NbLaPb2O6 (I4/m, no. 87) by MN12-SX => calculated bandgap energy 2.72 eV
Si4C3Ge (Pmm2, no. 25), pressurized to 12 GPa by SevenNet-0 (machine-learned potential) => average volume per atom 11.7 Å³/atom
Zn2STe (R3m) by LC-ωPBE => calculated Eg (direct) 5.854 eV
WMgSrBaO6 (F-43m, no. 216), pressurized to 2.5 GPa by r2SCAN => calculated bandgap energy 3.29 eV
ZnSrC2O6 (R-3, no. 148) by DD-PBE0 => calculated bandgap energy 8.05 eV
PbLi2GeSe3S (Cm, no. 8) by PET-OMat-S (machine-learned potential) => G_VRH 16.51 GPa, Young's modulus E in the Hill approximation 40.27 GPa, highest zone-center phonon frequency of the computed cell 348.3 1/cm, alloy formation enthalpy from the I-42m parent compounds Li2PbGeSe4 and Li2PbGeS4 -0.947 meV atom⁻¹, VRH Poisson's ratio 0.219, longitudinal acoustic velocity (polycrystalline average) 3.084 km/s
Ba6Se3TeS2 (C2/m) by MS2 (remark: doubtful: it includes the strain energy of another functional's geometry) => alloy formation enthalpy from the P4/mmm parent compounds Ba2SeTe and Ba2SeS 2.071 meV atom⁻¹
GeSi7 (P3m1, no. 156), biaxially strained by -0.5% in the (10-10) plane by r²SCANh => calculated bandgap energy 0.95 eV
Au3Cs3P2 (R-3m, no. 166), +0.75% [11-20] uniaxial strain by PBEsol => calculated Eg (direct) 1.216 eV
tetragonal YSi2, +3% (110) biaxial strain, out-of-plane dimension fixed by SCAN+rVV10 => calculated bandgap energy 0.00 eV; vs experiment: unstrained YSi2 (phase not stated): band gap 0 eV (metallic, no gap)
InRb2KCl6 (R-3, no. 148) by HSE06 => calculated Eg (direct) 5.242 eV
BaSrCu2Ga2 (P-3m1), on the lattice of BaSrPd2Ga2 by HSE06 => average DOS within approximately ±0.2 eV of the Fermi level 0.770 states/eV per atom
GaMo3C2 (P63/mmc, no. 194) by PET-OMAD-S (machine-learned potential) => elastic stiffness c44 131.3 GPa, VRH Poisson's ratio 0.315, longitudinal acoustic velocity (polycrystalline average) 6.154 km/s, S-wave velocity of the polycrystalline material 3.196 km/s, θD from elastic constants 464.5 K
SnS2 (P21/c, no. 14) by rVV10 => average volume per atom 27.6 Å³/atom
HfCdN2 (I41/amd, no. 141) by PET-OMat-S (machine-learned potential) => formation energy per atom -0.76 eV atom⁻¹
ZnCuBaAs2 (I-4m2, no. 119) by PBEsol => electrical resistivity at 300 K 42.5 micro-ohm cm
CmPd2 (Fd-3m) by optB86b-vdW (remark: not the ground state) => net magnetization 2.34 μB per atom
WSTe (R3m, no. 160), +2% (0001) biaxial strain, out-of-plane dimension fixed by rev-vdW-DF2 (remark: doubtful: the gap is so narrow that the bands may be crossed or inverted) => calculated bandgap energy 0.09 eV
PtW (Pmma, no. 51), fixed VPt cell by LDA (remark: doubtful: the average over energy may be far from the value at the Fermi level itself, and can even change the other way) => average DOS within approximately ±0.2 eV of the Fermi level 0.583 states/eV per atom
Sn3S2Se4 (P-3m1, no. 164) by HSE06 => calculated Eg (direct) 1.715 eV
Y6P3TeSe2 (C2/m, no. 12) by PET-MAD-S 1.6 (machine-learned potential) (remark: without LO-TO splitting) => ω_max(Γ) 314 1/cm
CdPt2Fe (P4/mmm, no. 123) by SOGGA => average DOS within approximately ±0.2 eV of the Fermi level 0.584 states/eV per atom, average Fermi velocity 5.111 10⁵ m/s, spin polarisation in the vicinity of the Fermi level -46.68 %, maximum atom-resolved spin moment 2.972 μB
InAl2B2N5 (Imm2) by HSE06 => calculated Eg (direct) 3.521 eV
Sr2TaNO3 (Cmcm) by PBEsol => formation energy per atom -2.62 eV atom⁻¹